Task: estimate the PBEsol on HSE06 geometries result for a vacancy on the hafnium sublattice (V$_{\mathrm{Hf}}$) in o-HfO$_{2}$ (Pca2$_{1}$) (-1 charge state, S = 1/2, symmetry close to C1) (remark: the state is in doubt; the electron may be partly the host's own).
Answer: total spin population on the Hf atoms 0.01 electrons and total spin population on the O atoms 0.99 electrons

Q: What does r²SCAN+rVV10 give for the reaction [C6H5S]* + Ru(EtCp)2 → EtCp* + [C6H5S]Ru(EtCp) (Ru(EtCp)2 = bis(ethylcyclopentadienyl)ruthenium) at a full inhibitor layer of benzenethiol (bound by PhSH → C6H5S* + ½ H2; 5.4 per nm²) on bare Cu(111) surface (lateral cell area: 1.48 nm²) (remark: not checked against measurements; a surface atom is drawn up, over an unknown barrier)?
A: The energy of the separated products relative to the separated reactants is 4.28 eV.

Task: estimate the r²SCAN on r²SCAN+rVV10 geometries result for intact adsorbed ZrCp(NMe2)3 on pristine RuAl(110) (adsorbed at an areal density of 1.00/nm²).
Answer: surface work function in the presence of the adsorbate 3.29 eV

Task: estimate the r2SCAN meta-GGA result for an In atom (bonded to 5 O; 2.95 Å from the defect) at interstitial H (charge +1; as a hydroxyl; nearest metals Ga at 2.5 Å, Ga at 2.5 Å, Zn at 2.6 Å, In at 2.9 Å and In at 3.2 Å) in amorphous InGaZnO4 of low density (4.75 g/cm³) (remark: such values missed their lab check, which had only other elements; a learned potential made the glass; the structure isn't a minimum in HSE06).
Answer: ¹¹⁵In NQCC (C_Q) -223 MHz and EFG tensor asymmetry 0.25